Simulation summary

crystal  symmetry  system  theory  result
monoclinic AsHg2Sb3Sn2  No. 8  -  SevenNet-l3i5 (machine-learned potential)  shear sound speed (polycrystalline) 1.095 km s⁻¹; Debye characteristic temperature from elastic data 113.1 K
Th3P4-type La3Te4  -  -2% axial strain in the [110] direction  MACE-MPA-0 (machine-learned potential)  E(ε) − E(0) 2.053 meV/atom; applied uniaxial stress (σ > 0 for tension) -1.038 GPa